First-principles data

Mg3S2Se (space group Cc, no. 9), neutral Va(Mg) defect (site 3 of 3), 48-atom cell, from the pure elements by r2SCAN+rVV10 -> formation energy E_f 6.16 eV
Ca2SnS4 (space group Ama2), neutral Sn-on-Ca antisite (5-fold site), 28-atom cell, from the pure elements by optB88-vdW (remark: doubtful: it includes the strain energy of another functional's geometry) -> formation energy E_f 3.69 eV
Ni3Au2CuSn6 (space group P-3m1, no. 164), neutral Cu(Sn) defect (site 2 of 3), 36-atom cell, from the pure elements by PET-OMat-S (machine-learned potential) -> formation energy E_f 1.12 eV
Cu5AsSe6 (space group C2/m, no. 12), neutral Va(Se) defect (site 2 of 2), 36-atom cell, from the pure elements by PBEsol -> formation energy E_f 1.18 eV